We ran rVV10 on Pd₂Pt₂SSeTe₆ in Cm, #8 and found that its theoretical energy band gap is 0.00 eV.